Calculated properties

We ran r2SCAN shifted to the HSE06 gap on the gallium titanium vanadium selenide GaTi2V2Se8 (space group Imm2) and found that its computed blueshift of the absorption onset from the bandgap is 0.11 eV, its lowest photon energy with direct absorption coefficient α_dir ≥ 10 μm⁻¹ is 1.80 eV, its absorption coefficient at 589 nm from direct transitions is 21 per μm and its theoretical maximum power conversion efficiency of a 0.5 μm thick solar cell from direct absorption is 26.3 %.
When the strontium thorium uranium nitride Sr3Th3UN8 (space group R-3m) is calculated with r2SCAN shifted to the HSE06 gap + spin-orbit coupling, the computed blueshift of the absorption onset from the bandgap is 0.36 eV, the lowest photon energy with direct absorption coefficient α_dir ≥ 10 μm⁻¹ is 2.93 eV, the absorption coefficient at 589 nm from direct transitions is 0.24 per μm and the theoretical maximum power conversion efficiency of a 0.5 μm thick solar cell from direct absorption is 15.0 %.